Computed values

Hf3SnSe5Te3 in P3m1, #156 was studied in HISS+SOC, where its theoretical band gap equals 0.00 eV.